With DFT-LDA, we obtain for a F dopant on an O site (F_O) (site 3 of 4) in monoclinic Y5Ge2O12 (space group No. 12) (1 out of 24) an average DOS within approximately ±0.4 eV of the Fermi level of 0.540 states/eV per atom.

With GGA-PBEsol, we obtain for tetragonal PbCu12Pt4Sr8As15 (space group No. 119) an average DOS within approximately ±0.4 eV of the Fermi level of 0.367 states/eV per atom.

With r²SCAN+SOC, we obtain for an Al dopant on a Ge site (Al_Ge) in orthorhombic SnZr5Ge2 (space group No. 69) (1 out of 8) an average DOS within approximately ±0.4 eV of the Fermi level of 0.908 states/eV per atom.

With HSE, we obtain for a Re dopant on a Mo site (Re_Mo) in tetragonal Pt3Mo (space group No. 123) (1 out of 9) an average DOS within approximately ±0.4 eV of the Fermi level of 0.580 states/eV per atom.

With r²SCAN-L, we obtain for Ti2In5 (space group P4/mbm) an average DOS within approximately ±0.4 eV of the Fermi level of 0.676 states/eV per atom.

With GGA-PBEsol, we obtain for a Bi dopant on a Mo site (Bi_Mo) in hexagonal Al5Mo (space group No. 182) (1 out of 8) an average DOS within approximately ±0.4 eV of the Fermi level of 0.318 states/eV per atom.

With GGA-PBEsol, we obtain for a neutral vacancy on the Ga sublattice (V_Ga) in cubic GaY3N (space group No. 221) (simulation box of 40 atoms) an average DOS within approximately ±0.4 eV of the Fermi level of 0.575 states/eV per atom.

Calculations on a neutral Ti vacancy in Ti2FeRh5B2 (space group P4/mbm) (40-atom cell) with r²SCAN+rVV10 yield an average DOS within approximately ±0.4 eV of the Fermi level of 0.550 states/eV per atom and a maximum local spin moment of 3.453 μ_B.